Po3TeSe8 (P2/m) / rVV10 / polycrystalline shear modulus in the Voigt-Reuss-Hill approximation: 14.77 GPa / Hill-averaged Young's modulus: 38.47 GPa / maximum zone-centre phonon frequency ω_max of the modelled cell: 190.2 cm-1 / energy of mixing ΔE_mix (reference states: TeSe2 and PoSe2, both in space group R-3m): 1.661 meV per atom / Hill-averaged Poisson ratio: 0.302
AlInF4 (No. 15) / LDA / formation enthalpy: -3.12 eV atom⁻¹